{"compound": "Sr7MgTa16O48", "space_group": "Cm", "system": "(021) surface", "method": "DFT (r2SCAN)", "surface energy σ [J/m2]": 1.25}
{"compound": "ZnZrNb2O8(11-1) surface", "space_group": "P2, monoclinic", "method": "DFT (r2SCAN)", "surface energy σ [J/m2]": 0.95}
{"compound": "BaAlBO4(201) surface", "space_group": "C2, monoclinic", "method": "DFT (r2SCAN)", "surface energy σ [J/m2]": 0.87}
{"compound": "antifluorite Mg2C(111) surface", "method": "DFT (r2SCAN)", "surface energy σ [J/m2]": 0.97}
{"compound": "Ti3Al2O(110) surface", "space_group": "P4_132, cubic", "method": "DFT (r2SCAN)", "surface energy σ [J/m2]": 2.05}
{"compound": "Nb4WSi3(001) surface", "space_group": "I4/mcm, tetragonal", "method": "DFT (r2SCAN)", "surface energy σ [J/m2]": 2.42}
{"compound": "Mg4TeO7(100) surface", "space_group": "F-43m, cubic", "method": "DFT (r2SCAN)", "remark": "may be polar", "surface energy σ [J/m2]": 0.84}
{"compound": "Fe2Ni3(11-2) surface", "space_group": "C2/m, monoclinic", "method": "DFT (r2SCAN)", "surface energy σ [J/m2]": 2.15}